Compound, Symmetry, Case, Method, Remark, Result
Cr2Ta, "Fd-3m, #227", "substitutional Ir impurity at the Cr site, 1/16 substitution", optB86b-vdW, -, N(E) within ~0.4 eV of EF 1.161 states/eV per atom
1T-PdSe2, P-3m1, -, vdW-DF-C09, -, N(E) within ~0.4 eV of EF 0.401 states/eV per atom
NbSn2PtTe8, P2/m, -, SCAN, -, N(E) within ~0.4 eV of EF 0.522 states/eV per atom
Sr5Al5Sn, P-6m2, -, optB88-vdW, doubtful, N(E) within ~0.4 eV of EF 0.403 states/eV per atom
La2PdAu3Ge4, P4mm, -, r²SCAN+SOC, -, N(E) within ~0.4 eV of EF 0.366 states/eV per atom
Cd3Ag3Mg2, "P-6m2, #187", "neutral Ag on the Mg site (site 2 of 2), 24-atom simulation cell", r2SCAN meta-GGA, doubtful, N(E) within ~0.4 eV of EF 0.268 states/eV per atom
Zn5Zr4Sc, "P4/mmm, #123", "neutral Zn on the Zr site (site 2 of 2), 40-atom simulation cell", r²SCAN+SOC, -, N(E) within ~0.4 eV of EF 0.649 states/eV per atom
Cr2Ti3Si3, "P63/mcm, #193", "substitutional Nb impurity at the Ti site, 1/12 substitution", r2SCAN meta-GGA, -, N(E) within ~0.4 eV of EF 0.731 states/eV per atom
rock-salt InSe, Fm-3m, -, PBEsol+SOC, -, N(E) within ~0.4 eV of EF 0.461 states/eV per atom
Zr3O, "P6322, #182", "substitutional Co impurity at the Zr site, 1/18 substitution", r²SCAN+rVV10, -, N(E) within ~0.4 eV of EF 0.639 states/eV per atom; spin polarization near EF 0.16 %; total spin magnetic moment of the cell 1.278 μ_B; highest spin moment of any atom 1.741 μ_B
D024 Pd3Ti, -, "substitutional Au impurity at the Ti site (site 2 of 2), 1/12 substitution", HISS, -, N(E) within ~0.4 eV of EF 0.163 states/eV per atom
CaMnRhP2, I-4m2, "neutral Rh vacancy, 25-atom cell", DFT (PBEsol), -, N(E) within ~0.4 eV of EF 0.619 states/eV per atom